Calculated properties

| Crystal | System | Theory | Remark | Result |
|---|---|---|---|---|
| pristine Mo(110) | reaction MoO2Cl2 → MoO2Cl* + Cl* at a full inhibitor layer of butyl(dimethylamino)dimethylsilane (bound by SiMe2(nBu)(NMe2) → SiC8H20N* + ½ H2; 2.0 per nm²), less one molecule per cell,, 1.54 nm² cell | optB88-vdW//r2SCAN+rVV10 | not checked against measurements | reaction energy (from the separated reactants to the adsorbed products) -5.11 eV |
| α-cristobalite SiO2(101) with 4.9 single silanols per nm² | reaction O-SiMe3* + OH → O-SiMe2(CH2)* + H2O (hydrogen abstraction by a radical; following O-H* + SiMe3(NMe2) → O-SiMe3* + HNMe2; the grafted Si is bonded to one O of the surface), 1.63 nm² cell | HSE06-D3(BJ)//r2SCAN+rVV10 | not checked against measurements | reaction energy (from the separated reactants to the separated products) -0.75 eV; reaction energy (from the separated reactants to the adsorbed products, before desorption) -0.86 eV; desorption energy of the gaseous product 0.11 eV |
| the reaction cyclo[C(C(C)(CH3))CHCHC(CO)CHCH]* + O* → cyclo[C(C(C)(CH2))CHCHC(CO)CHCH]* + OH* on Ru(10-11) | - | r2SCAN+rVV10//rev-vdW-DF2 | not checked against measurements | reaction energy (each species adsorbed separately) 0.12 eV |
| reaction Ir(EtCp)* → Ir* + (EtCp)* on Ir(111) | - | r2SCAN+rVV10//rev-vdW-DF2 | this method puts whole depositions too far uphill | reaction energy (each species adsorbed separately) 0.68 eV |
| surface reaction HI(ads) → H(ads) + I(ads) on Ni/Si-terminated NiSi(111) | - | RPBE//rev-vdW-DF2 | not checked against measurements | reaction energy (each species adsorbed separately) -1.88 eV |
| bare W(110) | reaction HfCp(NMe2)3 → C11H22HfN3* + H* (by C-H scission; HfCp(NMe2)3 = (cyclopentadienyl)tris(dimethylamido)hafnium) at a full inhibitor layer of benzaldehyde (bound by benzaldehyde → C7H5O* + ½ H2; 2.0 per nm²), less one molecule per cell,, 1.48 nm² cell | r2SCAN+rVV10 | not checked against measurements | reaction energy (from the separated reactants to the adsorbed products) -2.95 eV |
| cleavage reaction N2H4(a) → 2 NH2(a) on the CH2CHCH2-covered Rh(111) facet (2.0 CH2CHCH2 per square nanometre) | 1.01 nm² cell | rev-vdW-DF2 | not checked against measurements | reaction energy (each species adsorbed separately) -1.48 eV |